First-principles data

## Zn4AuIr3 in I4/mmm
r2SCAN results
permittivity at 633 nm (ε1): -4.1
permittivity at 633 nm (ε2): 19

## GaPtYb in Pnma
r2SCAN results
field gradient Vzz (Ga): 5.88 ×10²¹ V/m²
field gradient's asymmetry (Ga): 0.46
quadrupole coupling size (Ga): 24.3 MHz
highest NQR line (Ga): 12.6 MHz

## AlKP in C2/m
r2SCAN results
hole mass (at 11° from a): 0.24 m_e
hole mass (along b): 1.1 m_e
hole mass (at 11° from the normal to the ab plane): 1.3 m_e

## AlFeCrB2 in Amm2
r2SCAN results
magnetic moment: 0.20 μB/atom